Simulation summary

HSE06 on r²SCAN geometries gives an O atom (bonded to 2 In, 1 Ga and 1 Zn; 3.87 Å from the defect) at interstitial H (charge -1; as a hydroxyl; nearest metals Zn at 2.3 Å, Ga at 2.3 Å, In at 2.5 Å, Ga at 2.8 Å and In at 2.8 Å) in a-InGaZnO4 obtained at a quenching rate of 3 K ps⁻¹ (remark: such values missed their lab check; a learned potential made the glass; it may ionize in a larger cell; metals trap two of the electrons, and in HSE06 such forms are almost never as stable as charge +1) a quadrupole coupling C_Q of ¹⁷O of -2.61 MHz.